Computed values

- Ge4Mn4W in I4/m: r2SCAN magnetization M 0.00 Bohr magnetons per atom
- ScAsS in Pnma: r2SCAN magnetization M 0.00 Bohr magnetons per atom
- Cu4Na2Sc3Sn4 in R-3m: r²SCAN+rVV10 magnetization M 0.00 Bohr magnetons per atom
- BaBe4F16Sr3 in P1: r2SCAN magnetization M 0.00 Bohr magnetons per atom
- GaSb2Tm6 in P-62m: r2SCAN (remark: 4f moments left out; the magnetic order is undecided) magnetization M 0.50 Bohr magnetons per atom
- BiS3Si in R-3: r²SCAN+rVV10 magnetization M 0.00 Bohr magnetons per atom
- Rb2C2O4 in Pbam: r2SCAN magnetization M 0.00 Bohr magnetons per atom
- Hf2N4Si in Fd-3m: r2SCAN magnetization M 0.00 Bohr magnetons per atom
- C3Ti2V in P63/mmc: PBEsol magnetization M 0.00 Bohr magnetons per atom
- C2In2Zr3 in R-3m: r2SCAN magnetization M 0.00 Bohr magnetons per atom
- Cl7Cs3Mg2 in I4/mmm: r2SCAN magnetization M 0.00 Bohr magnetons per atom
- NaSb2Ta6W7 in P4/mmm: r2SCAN magnetization M 0.00 Bohr magnetons per atom
- CsTe4Y in P4/nmm: r²SCAN+rVV10 magnetization M 0.00 Bohr magnetons per atom
- O4PtV in I41md: r²SCAN+rVV10 magnetization M 0.00 Bohr magnetons per atom
- eta-CCo3W3: r2SCAN magnetization M 0.71 Bohr magnetons per atom
- N2Te3Y4 in Pnnm: r2SCAN magnetization M 0.00 Bohr magnetons per atom